First-principles data

C16H4Cl4N4 [P-1], at 6 GPa / DSH / calculated smallest direct gap 2.676 eV
IrCo3 [Pm-3m], on the lattice of IrPd3 / WC (remark: doubtful) / density of states within about 0.2 eV of the Fermi level 1.532 states/eV per atom
Cu4Hg2SnGeTe8 [Amm2] / revM06 / calculated band gap 1.71 eV
Au7Cu2 [C2/m] / BEEF-vdW / density of states within about 0.2 eV of the Fermi level 0.300 states/eV per atom
α-Mg2C3, under an applied pressure of 3 GPa / r2SCAN (remark: doubtful) / hole mass (harmonic mean over directions) 1.242 m_e
Fe8GaN4 [I4/m] / r2SCAN (remark: doubtful: it includes the strain energy of another functional's geometry) / formation energy 0.18 eV per atom
Mg4La2AuAg [Pm] / PBEsol / volume 24.2 Å³ per atom
Y5Mo2O12 [C2/m] / PBEsol / magnetic moment 0.05 μB per atom
NbRuIrCu [Pmmm], (001) plane strained biaxially by +2.4%, remaining dimensions unchanged / rMGGAC / density of states within about 0.2 eV of the Fermi level 0.924 states/eV per atom / mean Fermi velocity 2.839 10⁵ m/s
MgGeO3 [P21/m] / HSE06+D3 / lattice constant a 5.521 Å / lattice constant b 2.974 Å / lattice constant c 7.460 Å / density 3.967 g/cm³ / mean distance to the nearest neighbour 1.785 Å / β of the conventional cell 97.85 °; vs experiment: MgGeO3 (ilmenite, R-3): density 4.97 g/cm³
SrTa2O6 [C2/m] / PBEsol / calculated smallest direct gap 4.060 eV; vs experiment: SrTa2O6 (orthorhombic, Pnma): band gap 4.4 eV
TlNiGaF6 [P312] / HSE06 / calculated band gap 5.64 eV